Simulation summary

Formula	Space group	Theory	E_form [eV atom⁻¹]	experiment
KSrBi2O6	I-42m	r²SCAN	-1.64	-
VNiAs	Pnma	r²SCAN+rVV10	-0.52	-
KFe₂As₂	I4/mmm, No. 139	r²SCAN	-0.40	-
CoIr	P-6m2, No. 187	r²SCAN	0.01	-
TiVO₃	R3c, No. 161	r²SCAN	-2.98	-
CaMgAl	Cmcm, No. 63	r²SCAN	-0.21	-
Ca₃Ge₂P₄	P2₁/c, No. 14	r²SCAN+rVV10	-0.95	-
Sr₂AlSi₃	Imm2, No. 44	r²SCAN	-0.41	-
Th₂C	Fd-3m, No. 227	r²SCAN	-0.25	-
LaCoGe	P4/nmm, No. 129	r²SCAN	-0.60	-
Ca4Mg3In	R-3m	r²SCAN	-0.22	-
Mg₂HgCdTe₄	I-42m, No. 121	r²SCAN+rVV10	-0.68	-
BaRh2Zn3	Cmcm	r²SCAN	-0.43	-
Ba4PbBi3O12	P-1	r²SCAN	-1.97	-
Nb₂AlC MAX phase	P6₃/mmc, No. 194	r²SCAN	-0.60	-
Sr₂CuGa₇	P-4m2, No. 115	r²SCAN	-0.45	-
MgCdSe2	P-4m2	HSEsol	-1.07	-
LiAlTiO₄	Imma, No. 74	r²SCAN	-3.09	-
Ca₂AsI	R-3m, No. 166	r²SCAN	-1.65	-
Nd2HgO4	C2/m	r²SCAN+rVV10	-2.82	-
Th3P4-type La₃S₄	-	r²SCAN	-2.47	formation enthalpy -401 kcal/mol (298 K)
La₄GeTe₃	Cmmm, No. 65	r²SCAN+rVV10	-1.71	-
MgMnF₅	C2/c, No. 15	r²SCAN+U	-3.14	-
Ba₂MnTe₃	Pnma, No. 62	r²SCAN+rVV10	-1.62	-